Compound & Space group & System & Theory & Mean density of states in a window of roughly ±0.2 eV centred on EF [states/eV per atom] & Spin polarization ratio near the Fermi energy [%] & Maximum spin magnetic moment on a single atom [μB] \\
\hline
CaMnNiP₂ (calcium manganese nickel phosphide) & I-4m2 & (100) facet, 5.7 Å thick & HSE06 & 0.238 & -13.98 & 3.672 \\